Computed values

Formula & Space group & Functional & Remark & Energy of formation [eV/atom] \\
\hline
RbCdIrCl6 & P312 & PBEsol & - & -1.11 \\
TlAlPo2 & I4/mcm & r2SCAN & - & -0.37 \\
Hf2ZrRhAu2Al3 & Amm2 & vdW-DF3-opt1 & doubtful: it includes the strain energy of another functional's geometry & -0.74 \\
PbSnSSe & R-3m & MACE-MPA-0 (machine-learned potential) & - & -0.49 \\
Cs2IBr3 & Cm & PBEsol & - & -1.40 \\
IrPt2S6 & C2/m & MS1 & doubtful: it includes the strain energy of another functional's geometry & -0.27 \\
PtPd3Te4Se4 & Cm & PET-MAD-S 1.6 (machine-learned potential) & doubtful: it includes the strain energy of another functional's geometry & -0.36 \\
BaCuBi & P-6m2 & LDA & doubtful: it includes the strain energy of another functional's geometry & -0.54 \\